Compound & Space group & Case & Method & Remark & Energy of the lowest-lying plasmon mode for the most conducting or the mean polarization [eV] \\
\hline
Sc4PdAu5 & P4/mmm & - & r2SCAN, for the best-conducting or the mean polarisation & above a zero of ε1 at 1.55 eV that is too damped to count & 11.58 \\
Li6Cu2ZnGe3 & Imm2 & - & r2SCAN+rVV10, for the best-conducting or the mean polarisation & - & 2.02 \\
IrTe2 & P-1, triclinic & - & r2SCAN, for the best-conducting or the mean polarisation & above a zero of ε1 at 0.83 eV that is too damped to count & 19.96 \\
Sr21La6O26 & I4/mmm, tetragonal & - & r2SCAN, for the best-conducting or the mean polarisation & - & 1.70 \\
Sm4MgRh & F-43m, cubic & - & r2SCAN, for the best-conducting or the mean polarisation & - & 11.93 \\
Tc2Os3C & P-6m2, hexagonal & wavelength: 633, thickness: 10 & r2SCAN, for the best-conducting or the mean polarisation & above a zero of ε1 at 2.03 eV that is too damped to count & 11.02 \\
MgSc3CrZr3N8 & Pmmm, orthorhombic & - & r2SCAN, for the best-conducting or the mean polarisation & - & 1.62 \\
Ca4YO5 & I4/m, tetragonal & - & r2SCAN, for the best-conducting or the mean polarisation & - & 2.02 \\
BaSrF & P4/nmm, tetragonal & - & r2SCAN, for the best-conducting or the mean polarisation & - & 3.95 \\
Cs5Na4Bi & P4/m, tetragonal & wavelength: 555, thickness: 200 & r2SCAN+rVV10, for the best-conducting or the mean polarisation & above a zero of ε1 at 0.69 eV that is too damped to count & 3.64 \\
LaCuAsO & P4/nmm, tetragonal & - & r2SCAN, for the best-conducting or the mean polarisation & - & 1.46 \\
Mo3Si4 & I4/mmm, tetragonal & - & r2SCAN, for the best-conducting or the mean polarisation & above a zero of ε1 at 0.67 eV that is too damped to count & 22.07 \\